Simulation summary

With HSE06, we obtain for the Pd-In-Sn compound PdInSn (space group No. 46) a frequency of the lowest Γ-point optical mode (negative values denote imaginary frequencies) of 78.18 cm⁻¹. With LDA, we obtain for GeSbS3 (space group No. 148) (fixed GeSbSe3 cell) a frequency of the lowest Γ-point optical mode (negative values denote imaginary frequencies) of 42.74 cm⁻¹.